DFT (PBEsol) predicts that Y3BiTa2O12 in P2/c has a density of 7.67 g/cm³ and an energy above competing phases of 5 meV/atom.
r2SCAN meta-GGA predicts that Y2ScAlO6 in P42 has a density of 5.10 g/cm³, an energy above competing phases of 88 meV/atom and a cohesive energy of 6.97 eV/atom.
r2SCAN meta-GGA predicts that W3O7 in P3 has a density of 9.72 g/cm³, an energy above competing phases of 78 meV/atom, a cohesive energy of 6.50 eV/atom and a states at Fermi level of 0.29 per eV per atom.
r2SCAN meta-GGA predicts that NaSi2N3 in P61 has a density of 3.24 g/cm³, an energy above competing phases of 128 meV/atom and a cohesive energy of 5.22 eV/atom.
r2SCAN meta-GGA gives CsScHf3Zr8N16 in P-3m1 a density of 5.17 g/cm³, an energy above competing phases of 154 meV/atom and a cohesive energy of 6.65 eV/atom.
r2SCAN meta-GGA predicts that Ta5(NH2)N8 in C2/m has a density of 9.17 g/cm³, an energy above competing phases of 27 meV/atom and a cohesive energy of 6.56 eV/atom.
r2SCAN meta-GGA gives TiNi4PtAl2 in I4/mmm a density of 9.04 g/cm³, an energy above competing phases of 31 meV/atom, a cohesive energy of 5.17 eV/atom and a states at Fermi level of 0.37 per eV per atom.
r2SCAN meta-GGA predicts that MoAl3 in Immm has a density of 4.91 g/cm³, an energy above competing phases of 44 meV/atom, a cohesive energy of 4.41 eV/atom and a states at Fermi level of 0.33 per eV per atom.